Computed values

When SnSb₂O₆ (C2/c, No. 15) (-2.4% biaxial strain in the (001) plane) is calculated with GGA-PBEsol, the calculated electronic band gap is 0.00 eV.